Crystal; Symmetry; System; Method; Result
GaN; P63mc; Be_i at a perfect screw dislocation on the basal plane, Burgers vector 1/3⟨11-20⟩, line along ⟨11-20⟩, core structure: shuffle set, in the middle of a six-membered ring, one defect per 12.7 Å of line; DFT (r2SCAN); "nearest-neighbor distance of Be at the dislocation core, charge state +2 1.55 Å; q_Löwdin(Be) at the dislocation core, defect charge q = +2 1.61 e; separation between the most favourable binding site and the centre of the dislocation core in charge state +2 2.2 Å; excess Voronoi cell volume in the defect-free core at its preferred segregation site (charge state +2) 0.4 %"
AlAs; F-43m; Al-site Be in the core of the 90° Al-core Shockley partial, Burgers vector 1/6⟨112⟩, line along ⟨110⟩, glide plane (111), core structure: glide set, with the double-period reconstruction, one defect per 16.1 Å of line; DFT (r2SCAN); "nearest-neighbour distance of Be in the bulk, charge state -1 2.31 Å; Löwdin partial charge of Be in the bulk for the -1 charge state 1.38 e"
Si; Fd-3m; Be interstitial at the perfect screw dislocation, Burgers vector 1/2⟨110⟩, line along ⟨110⟩, core structure: glide set, reconstructed with a double period, one defect per 15.4 Å of line; DFT (r2SCAN); "nearest-neighbour distance of Be in the bulk, charge state +1 2.29 Å; Löwdin partial charge of Be in the bulk for the +1 charge state 1.52 e; Hirshfeld μ(Be), bulk site, charge state +1 0.21 μB"